First-principles data

Pd1 Ru1 Si4 in R-3m, neutral palladium vacancy defect, 24 atoms per supercell; rSCAN; electronic density of states near the Fermi level (within about 0.4 eV) 0.339 states/eV per atom
Al2 Cu1 Ir1 in Pmmm, (100) biaxial strain, ε∥ = -3%; DFT-PBEsol; electronic density of states near the Fermi level (within about 0.4 eV) 0.331 states/eV per atom
Ge2 Si1 Sn1 in R3m, neutral tin vacancy defect, 28 atoms per supercell; SCAN; electronic density of states near the Fermi level (within about 0.4 eV) 0.237 states/eV per atom
NbSi3C4 in P3m1, neutral C vacancy (site 1 of 4), 32-atom cell; GFN1-xTB (tight binding); electronic density of states near the Fermi level (within about 0.4 eV) 0.556 states/eV per atom
Al3 Ta1 in Cmmm, substitutional niobium on the tantalum site, 1 out of 9; DFT-r2SCAN; electronic density of states near the Fermi level (within about 0.4 eV) 0.445 states/eV per atom
Au1 Ga2 In1 Sb4 in Pm; DFT-PBE; electronic density of states near the Fermi level (within about 0.4 eV) 0.372 states/eV per atom
Ba2 Cu2 La1 O7 Tl1 in Pmm2, neutral oxygen vacancy defect (site 4 of 4), 26 atoms per supercell; DFT-PBE; electronic density of states near the Fermi level (within about 0.4 eV) 0.204 states/eV per atom
Ge1 P3 in R-3m; DFT-PBE; electronic density of states near the Fermi level (within about 0.4 eV) 0.209 states/eV per atom
Nb1 Re1 Si1 in P31m; DFT-PBEsol; electronic density of states near the Fermi level (within about 0.4 eV) 0.582 states/eV per atom
C2 Si1 V1 in P63mc, neutral carbon vacancy defect (next to 3 Si and 1 V), 32 atoms per supercell; DFT-PBEsol; electronic density of states near the Fermi level (within about 0.4 eV) 0.553 states/eV per atom
Pt4 S1 Se3 Te4 in P3m1, neutral interstitial selenium, 36 atoms per supercell; DFT (LDA); electronic density of states near the Fermi level (within about 0.4 eV) 0.361 states/eV per atom
B2 Mn1 in P6/mmm, substitutional zirconium on the manganese site, 1 out of 8; LAK; electronic density of states near the Fermi level (within about 0.4 eV) 0.175 states/eV per atom; spin polarisation in the vicinity of the Fermi level -28.10 %; net spin magnetic moment per cell 2.686 Bohr magnetons; largest on-site spin moment 3.218 Bohr magnetons